Computed values

When the neutral Al vacancy (site 1 of 3) in Al4Ca2CuPt3 (P-4m2, No. 115) (30 atoms per supercell) is calculated with r2SCAN+SOC, the DOS within ~0.4 eV of EF is 0.439 states/eV per atom.